{"compound": "CaCuZn2", "space_group": "R3m", "method": "r2SCAN+SOC", "formation energy per atom [eV/atom]": -0.22}
{"compound": "ordered In0.2Ga0.8P0.6As0.4", "space_group": "R3m", "method": "LDA", "formation energy per atom [eV/atom]": -0.33}
{"compound": "HfIrCu4", "space_group": "F-43m", "method": "HSE06", "remark": "doubtful: it includes the strain energy of another functional's geometry", "formation energy per atom [eV/atom]": -0.26}
{"compound": "Pt2CuAl", "space_group": "P4/mmm", "method": "HSE06", "formation energy per atom [eV/atom]": -0.85}
{"compound": "Zr3FeO", "space_group": "Pm-3m", "method": "PBEsol", "remark": "not the ground state", "formation energy per atom [eV/atom]": -1.01}
{"compound": "ordered TiIn0.5Al0.5", "space_group": "I-4m2", "method": "r²SCAN", "formation energy per atom [eV/atom]": -0.28}
{"compound": "ordered W0.2Mo0.8C", "space_group": "P-6m2", "method": "mBEEF", "remark": "doubtful: it includes the strain energy of another functional's geometry", "formation energy per atom [eV/atom]": -0.10}
{"compound": "Li2MgGeTe4", "space_group": "I-4", "method": "PBEsol", "formation energy per atom [eV/atom]": -0.57}
{"compound": "aluminum orthoniobate", "space_group": "Cmmm", "method": "LDA", "formation energy per atom [eV/atom]": -3.15}
{"compound": "CaLaNS", "space_group": "R3m", "method": "r²SCAN", "formation energy per atom [eV/atom]": -1.96}
{"compound": "Sr2ZnSbBi", "space_group": "Pmmn", "method": "PET-OMAD-S+D3(BJ) (machine-learned potential)", "formation energy per atom [eV/atom]": -0.79}
{"compound": "HfAu3S4", "space_group": "P-43m", "method": "PBEsol", "formation energy per atom [eV/atom]": -0.42}
{"compound": "ScBiO3", "space_group": "R-3", "method": "SCAN", "remark": "doubtful: it includes the strain energy of another functional's geometry", "formation energy per atom [eV/atom]": -2.50}
{"compound": "YNi4Si", "space_group": "Cmmm", "method": "MS1", "formation energy per atom [eV/atom]": -0.55}
{"compound": "ordered Hg0.5Zn0.5S", "space_group": "P3m1", "method": "PET-OMAD-S (machine-learned potential)", "formation energy per atom [eV/atom]": -0.47}
{"compound": "CuHfN2", "space_group": "P3m1", "method": "SCAN+rVV10", "formation energy per atom [eV/atom]": -0.84}
{"compound": "RuPdNi2Si2", "space_group": "P4mm", "method": "rMS-RPBEl", "formation energy per atom [eV/atom]": -0.56}
{"compound": "ordered GaP0.8Sb0.2", "space_group": "R3m", "method": "r2SCAN+SOC", "formation energy per atom [eV/atom]": -0.41}
{"compound": "Ge5C3", "space_group": "R3m", "method": "HSE06", "formation energy per atom [eV/atom]": 0.51}
{"compound": "Be3Cd2Zn2Se7", "space_group": "R3m", "method": "r2SCAN+D4", "remark": "doubtful: it includes the strain energy of another functional's geometry", "formation energy per atom [eV/atom]": -0.77}
{"compound": "LiBaAs", "space_group": "P6_3/mmc", "method": "PET-MAD-S 1.6 (machine-learned potential)", "formation energy per atom [eV/atom]": -1.20}
{"compound": "HgPb3STe3", "space_group": "R3m", "method": "r2SCAN+rVV10", "formation energy per atom [eV/atom]": -0.24}
{"compound": "Sc2TiN3", "space_group": "Immm", "method": "BEEF-vdW", "formation energy per atom [eV/atom]": -1.81}
{"compound": "ScNbSe4", "space_group": "P2/c", "method": "SevenNet-l3i5 (machine-learned potential)", "formation energy per atom [eV/atom]": -0.98}